Calculated properties

According to r2SCAN meta-GGA, a native Si interstitial in β-silicon nitride (space group P6$_3$/m, No. 176) (charge state +2, C1 symmetry) has an average Si–N bond length over 2 bonds to the defect Si of 2.077 angstrom and a net spin magnetic moment of 0 μB.